DFT results

HSEsol run on tetragonal Sn₇Mg₈CAs₁₆ in I4̄, tetragonal finished: net magnetic moment = 0.0 μB/atom
r²SCAN+rVV10 run on orthorhombic InLiK₂As₂ in Cmce, orthorhombic finished: net magnetic moment = 0.0 μB/atom
DFT (r2SCAN) run on tetragonal Fe₂NdSi₂ in I4/mmm, tetragonal (remark: 4f moments left out) finished: net magnetic moment = 1.0 μB/atom
r²SCAN+rVV10 run on CdAsO2Cl in P21/m finished: net magnetic moment = 0.0 μB/atom
DFT (r2SCAN) run on hexagonal ZnHf₃₆Si₁₇C₁₈ in P6̄m2, hexagonal finished: net magnetic moment = 0.0 μB/atom
r²SCAN+rVV10 run on Ba2TmCl7 in P21/c (remark: 4f moments left out) finished: net magnetic moment = 0.0 μB/atom
DFT (r2SCAN) run on trigonal Ga₂ZnAu₂ in P3̄m1, trigonal finished: net magnetic moment = 0.0 μB/atom
rev-vdW-DF2 run on tetragonal CaH (calcium monohydride) in P4/nmm, tetragonal finished: net magnetic moment = 0.0 μB/atom
DFT (r2SCAN) run on hexagonal Ni₉Co₃Ti₄ in P6̄m2, hexagonal finished: net magnetic moment = 0.2 μB/atom
DFT (r2SCAN) run on hexagonal GaFeMn in P6₃/mmc, hexagonal finished: net magnetic moment = 2.0 μB/atom
hybrid DFT (HSE06) run on normal spinel zinc iron oxide finished: net magnetic moment = 1.4 μB/atom
r²SCAN+rVV10 run on cubic SnNi₄Sb₁₂ in Im3̄, cubic finished: net magnetic moment = 0.0 μB/atom
DFT-PBEsol run on cubic GaIr₇ in Fm3̄m, cubic finished: net magnetic moment = 0.0 μB/atom
r²SCAN+rVV10 run on monoclinic PbK₂Te₂ in P2₁/c, monoclinic finished: net magnetic moment = 0.0 μB/atom
r²SCAN+rVV10 run on B2 IrTi finished: net magnetic moment = 0.3 μB/atom
DFT (r2SCAN) run on orthorhombic Rh₂Si in Pnma, orthorhombic finished: net magnetic moment = 0.0 μB/atom